DFT results

Task: estimate the DFT (r2SCAN) result for intermetallic Ti2NbRh2Al5 in P4/mbm.
Answer: average QTAIM atomic volume of Ti 11.3 Å3, average QTAIM atomic volume of Nb 20.3 Å3, average QTAIM atomic volume of Rh 28.4 Å3 and average QTAIM atomic volume of Al 11.3 Å3

Task: estimate the r2SCAN+rVV10 result for intermetallic BaIn3Bi4 in C2/m.
Answer: average QTAIM atomic volume of Ba 31.9 Å3, average QTAIM atomic volume of In 27.6 Å3 and average QTAIM atomic volume of Bi 36.5 Å3

Q: What does r2SCAN+rVV10 give for CsTl2AcCl6 (cesium thallium actinium chloride) in R3?
A: The average QTAIM atomic volume of Cs is 39.1 Å3, the average QTAIM atomic volume of Tl is 33.8 Å3, the average QTAIM atomic volume of Ac is 25.4 Å3 and the average QTAIM atomic volume of Cl is 36.6 Å3.

Q: What does r2SCAN+U give for Ba2BiFeO6 (barium bismuth iron oxide) in Fm-3m?
A: The average QTAIM atomic volume of Ba is 21.7 Å3, the average QTAIM atomic volume of Bi is 12.1 Å3, the average QTAIM atomic volume of Fe is 7.5 Å3 and the average QTAIM atomic volume of O is 13.0 Å3.

Task: estimate the r2SCAN+rVV10 result for LiCl·2H2O in P2_1/c.
Answer: average QTAIM atomic volume of Li 3.2 Å3, average QTAIM atomic volume of O 17.0 Å3, average QTAIM atomic volume of H 2.2 Å3 and average QTAIM atomic volume of Cl 30.6 Å3

Q: What does DFT (r2SCAN) give for Cu4Au3Zn4 in Immm?
A: The average QTAIM atomic volume of Cu is 12.2 Å3, the average QTAIM atomic volume of Au is 19.2 Å3 and the average QTAIM atomic volume of Zn is 11.6 Å3.

Task: estimate the r2SCAN+rVV10 result for Ba5SiBi2 in Pnma.
Answer: average QTAIM atomic volume of Ba 33.1 Å3, average QTAIM atomic volume of Si 49.0 Å3 and average QTAIM atomic volume of Bi 59.7 Å3

Task: estimate the DFT (r2SCAN) result for intermetallic WNi14Ga in P4/mmm.
Answer: average QTAIM atomic volume of W 13.2 Å3, average QTAIM atomic volume of Ni 10.8 Å3 and average QTAIM atomic volume of Ga 10.8 Å3

Task: estimate the r2SCAN+rVV10 result for Bi4Te3S3 in R3m.
Answer: average QTAIM atomic volume of Bi 24.6 Å3, average QTAIM atomic volume of Te 40.0 Å3 and average QTAIM atomic volume of S 28.2 Å3

Task: estimate the DFT (r2SCAN) result for CdP2 in I4122.
Answer: average QTAIM atomic volume of Cd 21.7 Å3 and average QTAIM atomic volume of P 22.8 Å3

Q: What does r2SCAN+rVV10 give for CsTlRuO4 in I-4?
A: The average QTAIM atomic volume of Cs is 39.3 Å3, the average QTAIM atomic volume of Tl is 34.4 Å3, the average QTAIM atomic volume of Ru is 13.4 Å3 and the average QTAIM atomic volume of O is 19.6 Å3.

Task: estimate the DFT (r2SCAN) result for ScAg2Sb (scandium silver antimonide) in P4/mmm.
Answer: average QTAIM atomic volume of Sc 11.8 Å3, average QTAIM atomic volume of Ag 20.6 Å3 and average QTAIM atomic volume of Sb 27.9 Å3

Q: What does DFT (r2SCAN) give for intermetallic Ti2TaAl in Cmcm?
A: The average QTAIM atomic volume of Ti is 12.1 Å3, the average QTAIM atomic volume of Ta is 23.6 Å3 and the average QTAIM atomic volume of Al is 19.0 Å3.

Task: estimate the r2SCAN+U+rVV10 result for Ti2I2BrCl in Pmn21.
Answer: average QTAIM atomic volume of Ti 13.0 Å3, average QTAIM atomic volume of I 45.2 Å3, average QTAIM atomic volume of Br 34.2 Å3 and average QTAIM atomic volume of Cl 30.6 Å3

Q: What does DFT (r2SCAN) give for intermetallic Sc4Rh2Ir in R-3m?
A: The average QTAIM atomic volume of Sc is 11.4 Å3, the average QTAIM atomic volume of Rh is 29.8 Å3 and the average QTAIM atomic volume of Ir is 24.9 Å3.

Task: estimate the DFT (r2SCAN) result for NaLi2YSb2 (sodium lithium yttrium antimonide) in P-3m1.
Answer: average QTAIM atomic volume of Na 9.3 Å3, average QTAIM atomic volume of Li 3.9 Å3, average QTAIM atomic volume of Y 17.8 Å3 and average QTAIM atomic volume of Sb 51.0 Å3